{"formula": "coesite (SiO2)", "sg": "C2/c", "xc": "GGA-PBEsol", "min. NN distance for Si [angstrom]": 1.607}